Calculated properties

According to harmonic transition-state theory on rev-vdW-DF2, the reaction SiF2N(CH3)2* → SiFN(CH3)2* + F* on Si-terminated C49-TiSi2(021) (axes a < c < b) (remark: this method missed its lab check on barriers) has a log10 of the forward rate constant in s⁻¹ (200 °C) of 7.5, a log10 of the forward rate constant in s⁻¹ (300 °C) of 8.5, a log10 of the forward rate constant in s⁻¹ (400 °C) of 9.1 and a log10 of the backward rate constant in s⁻¹ (300 °C, per site at unit coverages) of 8.8.
According to harmonic transition-state theory on r2SCAN+rVV10//rev-vdW-DF2, *SiHF₂ → *SiF₂ + *H over Mo(321) (remark: the same calculation in rev-vdW-DF2 missed its lab check on barriers) has a log10 of the forward rate constant in s⁻¹ (200 °C) of 12.1, a log10 of the forward rate constant in s⁻¹ (300 °C) of 12.3, a log10 of the forward rate constant in s⁻¹ (400 °C) of 12.5 and a log10 of the backward rate constant in s⁻¹ (300 °C, per site at unit coverages) of 9.3.
According to harmonic transition-state theory on r2SCAN+rVV10//rev-vdW-DF2, *NCCN → *CCN + *N over Ru(101̄5) (remark: the same calculation in rev-vdW-DF2 missed its lab check on barriers) has a log10 of the forward rate constant in s⁻¹ (200 °C) of 3.1, a log10 of the forward rate constant in s⁻¹ (300 °C) of 5.0, a log10 of the forward rate constant in s⁻¹ (400 °C) of 6.3 and a log10 of the backward rate constant in s⁻¹ (300 °C, per site at unit coverages) of -7.5.
At the harmonic transition-state theory on optB88-vdW//rev-vdW-DF2 level, the reaction Al(EtCp)I* → AlI* + (EtCp)* on Al/Co-terminated CoAl(110) (remark: the same calculation in rev-vdW-DF2 missed its lab check on barriers) shows a log10 of the forward rate constant in s⁻¹ (200 °C) of 7.8, a log10 of the forward rate constant in s⁻¹ (300 °C) of 8.7, a log10 of the forward rate constant in s⁻¹ (400 °C) of 9.4 and a log10 of the backward rate constant in s⁻¹ (300 °C, per site at unit coverages) of 8.2.
According to harmonic transition-state theory on optB88-vdW//rev-vdW-DF2, the reaction Ir(MeCp)(cod)* + H* → Ir(cod)* + MeCpH* on Ir(111) (MeCpH: 1-methylcyclopentadiene, cod: 1,5-cyclooctadiene) (remark: the same calculation in rev-vdW-DF2 missed its lab check on barriers; the saddle is only one stage's, and another may be higher; DFT didn't follow the whole path) has a log10 of the forward rate constant in s⁻¹ (200 °C, per site at unit coverages) of 3.3, a log10 of the forward rate constant in s⁻¹ (300 °C, per site at unit coverages) of 4.9, a log10 of the forward rate constant in s⁻¹ (400 °C, per site at unit coverages) of 6.0 and a log10 of the backward rate constant in s⁻¹ (300 °C, per site at unit coverages) of -14.4.
According to harmonic transition-state theory on rev-vdW-DF2, CCHCHCCHCHCHCO(ads) → CHCHCHCCHCHC(ads) + CO(ads) on Rh(211) (remark: this method missed its lab check on barriers) has a log10 of the forward rate constant in s⁻¹ (200 °C) of 10.2, a log10 of the forward rate constant in s⁻¹ (300 °C) of 10.8, a log10 of the forward rate constant in s⁻¹ (400 °C) of 11.3 and a log10 of the backward rate constant in s⁻¹ (300 °C, per site at unit coverages) of -0.6.
According to harmonic transition-state theory on optB88-vdW//rev-vdW-DF2, the dissociation of adsorbed NH₂ into adsorbed NH and H on the Al/Ir-terminated IrAl(110) surface (remark: the same calculation in rev-vdW-DF2 missed its lab check on barriers) has a log10 of the forward rate constant in s⁻¹ (200 °C) of 4.0, a log10 of the forward rate constant in s⁻¹ (300 °C) of 5.7, a log10 of the forward rate constant in s⁻¹ (400 °C) of 6.8 and a log10 of the backward rate constant in s⁻¹ (300 °C, per site at unit coverages) of 1.9.
At the harmonic transition-state theory on r2SCAN+rVV10//rev-vdW-DF2 level, the surface reaction Ir(CH₂CCH₂)(CO)₃(a) → Ir(CO)₃(a) + CH₂CCH₂(a) over Si-terminated IrSi(011) (axes b < a < c) (remark: the same calculation in rev-vdW-DF2 missed its lab check on barriers) shows a log10 of the forward rate constant in s⁻¹ (200 °C) of 5.6, a log10 of the forward rate constant in s⁻¹ (300 °C) of 7.0, a log10 of the forward rate constant in s⁻¹ (400 °C) of 7.9 and a log10 of the backward rate constant in s⁻¹ (300 °C, per site at unit coverages) of 4.0.
According to harmonic transition-state theory on optB88-vdW//rev-vdW-DF2, the reaction Ti(CH3CH(CH3)O)2* → Ti(CH3CH(CH3)O)(CH3C(CH3)O)* + H* on N/Ti-terminated TiN(100) (remark: the same calculation in rev-vdW-DF2 missed its lab check on barriers; the barrier may be too low, as DFT didn't follow the whole path) has a log10 of the forward rate constant in s⁻¹ (200 °C) of 3.1, a log10 of the forward rate constant in s⁻¹ (300 °C) of 4.8 and a log10 of the forward rate constant in s⁻¹ (400 °C) of 6.0.
At the harmonic transition-state theory on rev-vdW-DF2 level, the reaction Al(N(CH3)3)* → Al* + N(CH3)3* on Al-terminated RuAl(100) (remark: this method missed its lab check on barriers; only an estimate, as no saddle converged) shows a log10 of the forward rate constant in s⁻¹ (200 °C) of 11.0, a log10 of the forward rate constant in s⁻¹ (300 °C) of 11.3 and a log10 of the forward rate constant in s⁻¹ (400 °C) of 11.5.
At the harmonic transition-state theory on optB88-vdW//rev-vdW-DF2 level, the reaction Si₃H₈* + Cl* → SiH₃SiH₂SiH₂* + HCl* on Si-terminated tetragonal MoSi₂(112) (remark: the same calculation in rev-vdW-DF2 missed its lab check on barriers) shows a log10 of the forward rate constant in s⁻¹ (200 °C, per site at unit coverages) of -2.9, a log10 of the forward rate constant in s⁻¹ (300 °C, per site at unit coverages) of -0.3, a log10 of the forward rate constant in s⁻¹ (400 °C, per site at unit coverages) of 1.6 and a log10 of the backward rate constant in s⁻¹ (300 °C, per site at unit coverages) of 5.0.
At the harmonic transition-state theory on RPBE//rev-vdW-DF2 level, the reaction cyclo[CH(Si)CHCHCHCH]* → (Cp)* + Si* on Si-terminated TiSi(210) (axes b < c < a) (remark: the saddle has no imaginary mode on a rigid slab; the saddle is mainly another motion than the bond's breaking) shows a log10 of the forward rate constant in s⁻¹ (200 °C) of 7.8, a log10 of the forward rate constant in s⁻¹ (300 °C) of 8.7, a log10 of the forward rate constant in s⁻¹ (400 °C) of 9.3 and a log10 of the backward rate constant in s⁻¹ (300 °C, per site at unit coverages) of 3.9.
According to harmonic transition-state theory on optB88-vdW//rev-vdW-DF2, the decomposition of adsorbed MoO(NH₂)(OH) to adsorbed MoO(NH₂) and OH over the Mo/N-terminated (001) surface of β-Mo₂N (remark: the same calculation in rev-vdW-DF2 missed its lab check on barriers) has a log10 of the forward rate constant in s⁻¹ (200 °C) of 9.3, a log10 of the forward rate constant in s⁻¹ (300 °C) of 10.1, a log10 of the forward rate constant in s⁻¹ (400 °C) of 10.6 and a log10 of the backward rate constant in s⁻¹ (300 °C, per site at unit coverages) of 10.0.
According to harmonic transition-state theory on rev-vdW-DF2, SiClF₂(ads) → SiClF(ads) + F(ads) on Ni-terminated δ-Ni₂Si(100) (axes b < a < c) (remark: this method missed its lab check on barriers) has a log10 of the forward rate constant in s⁻¹ (200 °C) of 2.1, a log10 of the forward rate constant in s⁻¹ (300 °C) of 3.9, a log10 of the forward rate constant in s⁻¹ (400 °C) of 5.2 and a log10 of the backward rate constant in s⁻¹ (300 °C, per site at unit coverages) of 9.8.
According to harmonic transition-state theory on RPBE//rev-vdW-DF2, the reaction Cu(hfac)* → Cu(CF3C(O)CC(CF3)O)* + H* on Al-terminated θ-CuAl2(001) (hfac: hexafluoroacetylacetonate) (remark: the barrier may be too low, as DFT didn't follow the whole path) has a log10 of the forward rate constant in s⁻¹ (200 °C) of -7.9, a log10 of the forward rate constant in s⁻¹ (300 °C) of -4.1, a log10 of the forward rate constant in s⁻¹ (400 °C) of -1.4 and a log10 of the backward rate constant in s⁻¹ (300 °C, per site at unit coverages) of 1.5.
At the harmonic transition-state theory on RPBE//rev-vdW-DF2 level, the reaction Al(N(CH3)2)2(Cp)* → Al(N(CH3)2)2* + (Cp)* on Al-terminated Al3Ta(110) (remark: the barrier may be too low, as DFT didn't follow the whole path) shows a log10 of the forward rate constant in s⁻¹ (200 °C) of 2.9, a log10 of the forward rate constant in s⁻¹ (300 °C) of 4.7, a log10 of the forward rate constant in s⁻¹ (400 °C) of 6.0, a log10 of the backward rate constant in s⁻¹ (300 °C, per site at unit coverages) of -0.4 and a log10 of the reaction probability per collision from the gas (300 °C) of -8.1.
According to harmonic transition-state theory on r2SCAN+rVV10//rev-vdW-DF2, the reaction HN(CH3)2* → N(CH3)2* + H* on Cu(111) (remark: the same calculation in rev-vdW-DF2 missed its lab check on barriers) has a log10 of the forward rate constant in s⁻¹ (200 °C) of -1.3, a log10 of the forward rate constant in s⁻¹ (300 °C) of 1.3, a log10 of the forward rate constant in s⁻¹ (400 °C) of 3.1, a log10 of the backward rate constant in s⁻¹ (300 °C, per site at unit coverages) of 5.2 and a log10 of the reaction probability per collision from the gas (300 °C) of -6.7.
At the harmonic transition-state theory on r2SCAN+rVV10//rev-vdW-DF2 level, SiH₃N(C(CH₃)(NCH(CH₃)₂))(CH(CH₃)₂)* → iPr-amd* + SiH₃* on the Si-terminated CoSi₂(111) surface (iPr-amd: N,N'-diisopropylacetamidinate) (remark: the same calculation in rev-vdW-DF2 missed its lab check on barriers) shows a log10 of the forward rate constant in s⁻¹ (200 °C) of 4.4, a log10 of the forward rate constant in s⁻¹ (300 °C) of 5.9, a log10 of the forward rate constant in s⁻¹ (400 °C) of 6.9, a log10 of the backward rate constant in s⁻¹ (300 °C, per site at unit coverages) of -6.6 and a log10 of the reaction probability per collision from the gas (300 °C) of -4.0.
At the harmonic transition-state theory on RPBE//rev-vdW-DF2 level, the reaction AlBr2I* → AlBr2* + I* on Al/Sc-terminated Al3Sc(111) (remark: the saddle has no imaginary mode on a rigid slab) shows a log10 of the forward rate constant in s⁻¹ (200 °C) of 11.0, a log10 of the forward rate constant in s⁻¹ (300 °C) of 11.3, a log10 of the forward rate constant in s⁻¹ (400 °C) of 11.4, a log10 of the backward rate constant in s⁻¹ (300 °C, per site at unit coverages) of 9.5 and a log10 of the reaction probability per collision from the gas (300 °C) of 0.0.